We ran optPBE-vdW on the (100) surface of SnZn2Sb2 in I4cm (16.6 Å film) and found that its work function φ is 5.0 eV. We ran r²SCAN+rVV10 on the (001) surface of Y3Te2S2 in C2/m (14.4 Å film) and found that its work function φ is 4.1 eV. When the (11$\bar{2}$0) BaPd$_{2}$Ge surface in #166 (4.4 Å film) is calculated with rMS-RPBEl, the work function φ is 3.1 eV. When the (11-20) surface of TaMo2CN2 in P-6m2 (5.8 Å film) is calculated with HISS, the work function φ is 4.5 eV. We ran TM on a thin film exposing the (100) face of SrMg$_{2}$PtGa (about 9 Å thick) and found that its work function φ is 3.4 eV. We ran TM on a thin film exposing the (001) face of Hf$_{2}$CoNi$_{6}$ (about 12 Å thick (on the ordered crystal's own axes), with Ru for the outermost Ni) and found that its work function φ is 5.1 eV. When a thin film exposing the (110) face of ScZrPtPd (about 9 Å thick, with Ni for the outermost Pd) is calculated with GGA-PBEsol, the work function φ is 3.6 eV. When the (001) Zr$_{3}$Zn$_{2}$O surface in #213 (5.4 Å film) is calculated with r²SCAN, the work function φ is 3.4 eV. When the (100) GaAl$_{2}$PAs$_{2}$ surface in #71 (5.4 Å film) is calculated with GGA-PBEsol, the work function φ is 4.7 eV. We ran GGA-PBEsol on a (001) film of Li2CuSn2 (about 10 Å thick, with In for the outermost Li) and found that its work function φ is 4.3 eV. When the (10$\bar{1}$0) Mg$_{3}$IrGa$_{3}$Ge$_{2}$ surface in #189 (17.7 Å film) is calculated with GGA-PBEsol, the work function φ is 3.9 eV. We ran HSE on a (010) film of Sr3Al2Ge2 (about 7 Å thick, with In for the outermost Al) and found that its work function φ is 3.2 eV. When the (010) Ag$_{3}$SeF$_{2}$ surface in #71 (10.3 Å film) is calculated with r²SCAN+SOC, the work function φ is 5.3 eV. We ran BLYP on the (001) surface of ZrTa5Mo6 in Immm (13.6 Å film) and found that its work function φ is 3.8 eV. When the neutral $\mathrm{Va_{Ga}}$ defect (next to 1 Ga, 2 S and 1 Te) in a sheet of Ga$_{2}$TeS (32-atom cell) is calculated with r²SCAN (remark: doubtful), the work function φ is 5.7 eV. We ran GGA-PBEsol on the (110) CoPt$_{2}$Pd surface in #123 (3.8 Å film) and found that its work function φ is 5.4 eV.